DFT results

A top Al atom (originally bonded to 2 O and 2 F) carrying 2 OCH3 (the surface has 2 F fewer) on a-Al2O3 surface, F surface density 7.2 nm⁻² (1.11 nm^2 surface supercell) was studied in r²SCAN+rVV10 (remark: one patch of a glass that a learned potential made; the surface is metastable, as it has a lower form), where its Bader atomic charge of Al equals 2.58 e, its total Bader charge on the ligands equals -1.70 e, its outward atomic displacement of Al equals 0.30 Å, its shortest Al–surface bond length equals 1.78 Å and its remaining back-bond count of the Al atom to the surface equals 2.
Within r²SCAN+rVV10, the added Al atom (originally bonded to 5 F) carrying 2 CO on α-AlF3(01-12) plus one AlF3 unit (1.92 nm^2 surface supercell) (remark: a state may be metastable) is found to have a Bader atomic charge of Al of 2.61 e, a total Bader charge on the ligands of 0.01 e, an outward atomic displacement of Al of 0.38 Å, a shortest Al–surface bond length of 1.76 Å and a remaining back-bond count of the Al atom to the surface of 2.